First-principles data

r²SCAN + a Boltzmann size-effect model predicts that beta-ZrSi (single-crystalline, (111) top surface, I ∥ [1-10], specularity parameter p = 0 at all surfaces) (remark: not checked against measurements; its bulk resistivity comes from a calculation that missed its lab check) has a thin-film resistivity at 295 K and 5 nm thickness of 33.3 uOhm cm, a thin-film resistivity at 295 K and 10 nm thickness of 24.2 uOhm cm and a thin-film resistivity at 295 K and 20 nm thickness of 19.2 uOhm cm.
r²SCAN + a Boltzmann size-effect model gives Ti2AlC MAX phase in P63/mmc ((11-20) top surface, current along [1-100], single crystal with fully diffuse surfaces) (remark: not checked against measurements; its bulk resistivity comes from a calculation that missed its lab check) a thin-film resistivity at 295 K and 5 nm thickness of 17.3 uOhm cm, a thin-film resistivity at 295 K and 10 nm thickness of 13.3 uOhm cm and a thin-film resistivity at 295 K and 20 nm thickness of 10.9 uOhm cm.
r²SCAN + a Boltzmann size-effect model gives Mg2Ni3Si Laves phase (single-crystalline, (11-20) top surface, I ∥ [1-10-1], specularity parameter p = 0 at all surfaces) (remark: not checked against measurements; its bulk resistivity comes from a calculation that missed its lab check) a thin-film resistivity at 295 K and 5 nm thickness of 21.0 uOhm cm, a thin-film resistivity at 295 K and 10 nm thickness of 17.3 uOhm cm and a thin-film resistivity at 295 K and 20 nm thickness of 15.1 uOhm cm.
r²SCAN + a Boltzmann size-effect model gives ScOs2 in P63/mmc ((10-11) top surface, current along [-12-10], single crystal with fully diffuse surfaces) (remark: not checked against measurements; its bulk resistivity comes from a calculation that missed its lab check; the mean free path is too short for Boltzmann transport to be reliable) a thin-film resistivity at 295 K and 5 nm thickness of 122 uOhm cm, a thin-film resistivity at 295 K and 10 nm thickness of 112 uOhm cm and a thin-film resistivity at 295 K and 20 nm thickness of 108 uOhm cm.
r²SCAN + a Boltzmann size-effect model gives ε-Au3In ((100) top surface, current along [001], single crystal, fully diffuse surfaces, setting with a < b) (remark: not checked against measurements; its bulk resistivity comes from a calculation that missed its lab check) a thin-film resistivity at 295 K and 5 nm thickness of 22.5 uOhm cm, a thin-film resistivity at 295 K and 10 nm thickness of 18.0 uOhm cm and a thin-film resistivity at 295 K and 20 nm thickness of 15.4 uOhm cm.
r²SCAN + a Boltzmann size-effect model predicts that hexagonal VSi2 (single-crystalline, (11-20) top surface, I ∥ [0001], specularity parameter p = 0 at all surfaces) (remark: not checked against measurements; its bulk resistivity comes from a calculation that missed its lab check) has a thin-film resistivity at 295 K and 5 nm thickness of 42.3 uOhm cm, a thin-film resistivity at 295 K and 10 nm thickness of 37.5 uOhm cm and a thin-film resistivity at 295 K and 20 nm thickness of 35.4 uOhm cm.
r²SCAN + a Boltzmann size-effect model predicts that ZrIr in Cmcm ((011) top surface, current along [100], single crystal with fully diffuse surfaces) (remark: not checked against measurements; its bulk resistivity comes from a calculation that missed its lab check) has a thin-film resistivity at 295 K and 5 nm thickness of 11.8 uOhm cm, a thin-film resistivity at 295 K and 10 nm thickness of 9.80 uOhm cm and a thin-film resistivity at 295 K and 20 nm thickness of 8.62 uOhm cm.
r²SCAN + a Boltzmann size-effect model predicts that AuCd-type MoPt (monocrystalline with (011) top facet, current flow in the plane of that facet and normal to [100], zero surface specularity) (remark: not checked against measurements; its bulk resistivity comes from a calculation that missed its lab check) has a thin-film resistivity at 295 K and 5 nm thickness of 49.4 uOhm cm, a thin-film resistivity at 295 K and 10 nm thickness of 38.9 uOhm cm and a thin-film resistivity at 295 K and 20 nm thickness of 33.4 uOhm cm.
r²SCAN with spin–orbit coupling + a Boltzmann size-effect model predicts that NbPd2 in Immm (averaged over orientations, single crystal with fully diffuse surfaces) (remark: not checked against measurements; its bulk resistivity comes from a calculation that missed its lab check) has a thin-film resistivity at 295 K and 5 nm thickness of 24.4 uOhm cm, a thin-film resistivity at 295 K and 10 nm thickness of 19.2 uOhm cm, a thin-film resistivity at 295 K and 20 nm thickness of 16.5 uOhm cm and a thin-film resistivity at 295 K and 50 nm thickness of 14.9 uOhm cm.
r²SCAN + a Boltzmann size-effect model gives cubic LiIrAl2 in Fm-3m (monocrystalline with (111) top facet, current flow in the plane of that facet and normal to [10-1], zero surface specularity) (remark: not checked against measurements; its bulk resistivity comes from a calculation that missed its lab check) a thin-film resistivity at 295 K and 5 nm thickness of 17.6 uOhm cm, a thin-film resistivity at 295 K and 10 nm thickness of 13.7 uOhm cm and a thin-film resistivity at 295 K and 20 nm thickness of 11.7 uOhm cm.
r²SCAN + a Boltzmann size-effect model predicts that Ta3Be2 in P4/mbm ((111) top surface, current along [10-1], single crystal with fully diffuse surfaces) (remark: not checked against measurements; its bulk resistivity comes from a calculation that missed its lab check; the phonons aren't converged) has a thin-film resistivity at 295 K and 5 nm thickness of 46.6 uOhm cm, a thin-film resistivity at 295 K and 10 nm thickness of 40.4 uOhm cm and a thin-film resistivity at 295 K and 20 nm thickness of 37.5 uOhm cm.
r²SCAN + a Boltzmann size-effect model gives beta1-NiZn (monocrystalline with (111) top facet, current flow in the plane of that facet and normal to [1-10], zero surface specularity) (remark: not checked against measurements; its bulk resistivity comes from a calculation that missed its lab check) a thin-film resistivity at 295 K and 5 nm thickness of 9.40 uOhm cm, a thin-film resistivity at 295 K and 10 nm thickness of 6.59 uOhm cm and a thin-film resistivity at 295 K and 20 nm thickness of 4.94 uOhm cm.